Compound  System  Method  Remark  In 1s XPS binding energy shift (initial-state approximation) referenced to the mean of all In sites in the defect-free film [eV]
low-density amorphous structure of InGaZnO<sub>4</sub> at 5.53 grams per cubic centimetre  In atom (neighbours O at 2.10, 2.11, 2.12, 2.12 and 2.30 Å; nearest metal Zn at 2.93 Å), defect-free, quenched sample 7  DFT-r2SCAN  not checked against measurements; a learned potential made the glass  0.32